Calculated properties

We ran r2SCAN with half a core hole on an O atom (neighbours Ga at 1.79 Å (which has 4 O), Zn at 1.90 Å (4 O), Zn at 1.92 Å (4 O)) in amorphous InGaZnO4 of low density (4.75 g/cm³) (defect-free, quenched sample 4, 1 eV broadening, energy scale calibrated to ZnO's measured peak) (remark: not checked against measurements; a learned potential made the glass) and found that its peak absorption cross section at the oxygen K edge (1st peak out of 3) is 1.08 Mb, its absolute height of the 2nd of 3 peaks in the oxygen K-edge absorption spectrum is 0.89 Mb and its O K-edge XAS peak height (absolute cross section, 3rd of 3 peaks) is 0.44 Mb.